crystal  space group  functional  occupation n_3p per S atom  VBM-referenced center of mass of the occupied S 3p partial DOS [eV]
Ga₄S₇Sn  Pmn2₁  r²SCAN  4.6  -2.32